DFT results

r²SCAN+rVV10 run on tetragonal BaZrN2 [P4/nmm, tetragonal] finished: volume = 18.1 Å³/atom
r²SCAN+D3(BJ) run on As2S3 [Pnma], on the lattice of Sb2S3 finished: electron band mass = 0.39 m0
HSE06+D3(BJ) run on TiV3S5Te3 [P3m1] finished: largest atomic spin magnetic moment = 1.357 Bohr magnetons
PBEsol run on tetragonal Hg3SeTe2 [I-4m2, tetragonal], at 6 GPa (remark: without LO-TO splitting) finished: highest phonon wavenumber at q = 0 (without LO–TO splitting) = 183 cm^-1
HSE06 run on trigonal AgNiRhCl6 [P-31m, trigonal], on the lattice of KNiRhCl6 finished: magnetic moment per atom = 0.22 μB per atom
PBEsol run on rhombohedral AuCuO2 [R-3m, rhombohedral] finished: average DOS within approximately ±0.2 eV of the Fermi level = 0.472 states/eV per atom, average Fermi velocity = 3.424 10⁵ m/s
r²SCAN+rVV10 run on monoclinic ordered MoTe1.75Se0.25 [Cm, monoclinic], -2.4% biaxial strain in the (100) plane (remark: doubtful) finished: electron band mass = 0.46 m0
PBEsol run on orthorhombic Ru2TaVO8 [Imm2, orthorhombic], +2.4% biaxial strain in the (010) plane, other dimensions held finished: average DOS within approximately ±0.4 eV of the Fermi level = 0.441 states/eV per atom, E(ε) − E(0) = 22.97 meV per atom, mean in-plane stress σ∥ (positive = tensile) = 13.65 GPa
GW (G0W0 from PBEsol) run on monoclinic Al2Ti2O7 [C2/m, monoclinic] finished: theoretical band gap = 5.28 eV
GW (G0W0 from PBE) run on HfSiO4 [F-43m], +2.4% uniaxial strain along [110] finished: theoretical band gap = 7.01 eV [experiment: unstrained HfSiO4 (amorphous): band gap 6.0 eV]
vdW-DF-cx run on orthorhombic Ga4AlAs3Sb2 [Imm2, orthorhombic] finished: theoretical band gap = 0.25 eV
r²SCAN+rVV10 run on tetragonal Nb5Ni2 [I4/mmm, tetragonal], at 8 GPa finished: volume = 15.2 Å³/atom
HSE06 run on triclinic MnGa2S2Se2 [P1, triclinic] finished: cell length a = 5.617 Å, lattice parameter b = 5.649 Å, unit-cell edge length c = 6.557 Å, density = 4.124 g/cm³, average nearest-neighbor distance = 2.349 Å
HSE06 run on Ca2ScAgS4 [P2/m], +2.4% uniaxial strain along [100], other dimensions held finished: theoretical minimum direct band gap = 2.089 eV, harmonic mean of the directional hole effective masses = 0.580 m0, E(ε) − E(0) = 4.258 meV per atom, tension-positive uniaxial stress = 2.802 GPa
PBEsol+D3(BJ) run on tetragonal SbSeO [I4/mmm, tetragonal] finished: volume = 18.2 Å³/atom
r²SCAN run on Zr2Nb2FeCo [P4212] finished: volume = 16.7 Å³/atom
r²SCAN run on SrIrO3 [Imma] finished: average DOS within approximately ±0.2 eV of the Fermi level = 0.744 states/eV per atom
MACE-MPA-0 (machine-learned potential) run on MgSi2O5 [Cmcm] finished: softest optical mode frequency at q = 0 (negative if unstable) = 136.9 cm^-1
PBEsol run on hexagonal ScTiPt [P-62m, hexagonal] finished: formation energy per atom = -0.85 eV atom⁻¹
SevenNet-l3i5 (machine-learned potential) run on EuCoZn3 [Pm-3m] finished: softest optical mode frequency at q = 0 (negative if unstable) = -62.39 cm^-1
HSE06+D3(BJ) run on monoclinic Nb3VSe10 [Pm, monoclinic], +2% biaxial strain in the (001) plane finished: theoretical band gap = 0.46 eV
HISS run on orthorhombic Hf3WCo2Ge3 [Amm2, orthorhombic] finished: theoretical band gap = 0.00 eV
r²SCAN run on tetragonal Sc4AsTe4 [I4/m, tetragonal] finished: formation energy per atom = -1.40 eV atom⁻¹
PET-OMat-S (machine-learned potential) run on Ta2Mo5 [R-3m], +2% biaxial strain in the (10-10) plane, other dimensions held finished: E(ε) − E(0) = 20.65 meV per atom, mean in-plane stress σ∥ (positive = tensile) = 9.628 GPa